First-principles data

- cubic RuSi (ruthenium monosilicide) (Pm-3m), W_i diffusion: DFT-r2SCAN magnetic moment of W (in the lowest state) 0 μB, relaxation volume (in the lowest state) 31.4 Å³, shortest W-Si distance (in the lowest state) 2.50 Å, shortest W-Ru distance (in the lowest state) 2.61 Å